With DFT (PBE), we obtain for β-TeO₃ (P = 5 GPa) a volume strain ε_V of -5.085 %.